Task: estimate the r²SCAN+U+rVV10 result for monoclinic Co2PdBr6 (C2/c, No. 15).
Answer: average QTAIM charge of Co 1.09 e, average QTAIM charge of Pd 0.52 e and average QTAIM charge of Br -0.45 e